Computed values

TiNbO₄(100) (space group No. 113), 7.2 Å thick by PBE -> ⟨d_NN⟩ 1.906 Å, separation of the film's two opposite outermost atomic planes 6.747 Å, smallest interatomic separation 1.833 Å
VReSe3S, sheet by PBE -> ⟨d_NN⟩ 2.427 Å, vertical distance between the top and bottom atoms 3.321 Å, length of lattice vector a 3.239 Å, b-axis lattice constant 5.628 Å, mean bond length at the S site for 3-fold coordination 2.367 Å, mean bond length at the Se site for 3-fold coordination 2.501 Å
TaN, (101̄0) thin film, thickness of about 8 Å, with substitution of the outermost Ta by V by PBE -> ⟨d_NN⟩ 2.050 Å, vertical distance between the top and bottom atoms 5.290 Å, distance from a substituent to the closest unsubstituted atom of the slab 1.977 Å
In3NAsSb (space group P3m1), (11-20) surface, 8.3 Å film by PBE -> ⟨d_NN⟩ 2.447 Å, separation of the film's two opposite outermost atomic planes 7.669 Å, smallest interatomic separation 2.114 Å
1T-SnSe₂ (space group No. 164), 2D form, 2 ML by PBE+D3(BJ) -> ⟨d_NN⟩ 2.730 Å, vertical distance between the top and bottom atoms 9.191 Å, average spacing between neighboring layers 5.996 Å
TiSi, (100) thin film, thickness of about 10 Å, with substitution of the outermost Si by Al by PBEsol -> ⟨d_NN⟩ 2.468 Å, vertical distance between the top and bottom atoms 8.315 Å, distance from a substituent to the closest unsubstituted atom of the slab 2.446 Å
ordered ZnS₀.₈Te₀.₂(100) (space group No. 119), 7.7 Å thick by LDA -> ⟨d_NN⟩ 2.286 Å, separation of the film's two opposite outermost atomic planes 6.947 Å, smallest interatomic separation 2.236 Å
C54-TiSi₂(001), 8.6 Å thick by PBE -> ⟨d_NN⟩ 2.507 Å, separation of the film's two opposite outermost atomic planes 6.426 Å, smallest interatomic separation 2.479 Å
LaGeSn(100) (space group No. 119), 6.5 Å thick by PBE -> ⟨d_NN⟩ 2.862 Å, separation of the film's two opposite outermost atomic planes 4.956 Å, smallest interatomic separation 2.629 Å
1T'-MoTe₂, 2D form, 1-layer-thick film by PBE+D3(BJ) -> ⟨d_NN⟩ 2.731 Å, vertical distance between the top and bottom atoms 4.144 Å, length of lattice vector a 3.374 Å, b-axis lattice constant 6.345 Å
PbCdS2 (space group Pmn21), (100) surface, 3.9 Å film by PBEsol -> ⟨d_NN⟩ 2.550 Å, separation of the film's two opposite outermost atomic planes 1.882 Å, smallest interatomic separation 2.504 Å
ordered In₀.₅Ga₀.₅P(112̄0) (space group No. 156), 6.1 Å thick by PBE -> ⟨d_NN⟩ 2.407 Å, separation of the film's two opposite outermost atomic planes 4.596 Å, smallest interatomic separation 2.326 Å
CV₂(112̄0) (space group No. 164), 7.2 Å thick by PBEsol -> ⟨d_NN⟩ 1.976 Å, separation of the film's two opposite outermost atomic planes 5.797 Å, smallest interatomic separation 1.948 Å
ZnHfO₃(112̄0) (space group No. 161), 5.3 Å thick by PBEsol -> ⟨d_NN⟩ 1.945 Å, separation of the film's two opposite outermost atomic planes 4.516 Å, smallest interatomic separation 1.830 Å
InAlNSb (space group P3m1), (11-20) surface, 5.8 Å film by PBEsol -> ⟨d_NN⟩ 2.103 Å, separation of the film's two opposite outermost atomic planes 4.968 Å, smallest interatomic separation 1.799 Å
VCoCu(010) (space group No. 44), 3.5 Å thick by PBEsol -> ⟨d_NN⟩ 2.336 Å, separation of the film's two opposite outermost atomic planes 2.420 Å, smallest interatomic separation 2.281 Å